Calculated properties

crystal	space group	case	method	result
cubic aluminium arsenide (AlAs)	No. 216	recoil event initiated on the arsenic sublattice, E_recoil = 46.9 eV, single run, T = 0 K, N = 144 atoms, CN = 4 (Al), PKA direction [-0.08 -1 -0.75], 33° off the PKA→Al bond vector, impact parameter b = 0.6 Å to As 4.0 Å ahead	r2SCAN molecular dynamics	number of aluminum vacancies remaining 1; number of arsenic vacancies remaining 1; number of displaced atoms remaining (interstitial, off-site or antisite) 3; N_repl (same-species replacements) 3; final distance of the primary recoil atom from its original lattice site 4.1 angstrom
aluminium trifluoride (AlF3)	-	recoil event initiated on the fluorine sublattice, 176-atom α-AlF3 supercell at 0 K, 2-fold Al-coordinated recoil atom, direction ≈ [11-20] + 3°, 39° to the nearest bond, b = 0.2 Å for the F atom 4.8 Å ahead, one trajectory, T_recoil = 22.6 eV	r2SCAN molecular dynamics	number of aluminum vacancies remaining 0.00; number of fluorine vacancies remaining 1; number of displaced atoms remaining (interstitial, off-site or antisite) 1; N_repl (same-species replacements) 0.00; final distance of the primary recoil atom from its original lattice site 3.5 angstrom